Calculated properties

α-cristobalite SiO2(101) with 4.9 single silanols per nm², band of the antisymmetric C-H stretch of CH2 bonded to C and O (the lower in wavenumber of 2 such; one mode per cell) at the reacting site after the step O-HfCl3* + glycol → O-HfCl2(OCH2CH2OH)* + HCl (earlier: HfCl4 binds at O-H and loses Cl as HCl), 1.6 nm² cell by rev-vdW-DF2 (remark: such values missed their lab check in r2SCAN+rVV10; the product may have lower forms) -> harmonic frequency ω 2968 cm^-1